Simulation summary

Crystal	Symmetry	Functional	Magnetization M [μB per atom]
Th2AsCl2	R-3m	DFT-PBE	0.00
GaNaCs2F6	C2/m	DFT-r2SCAN	0.00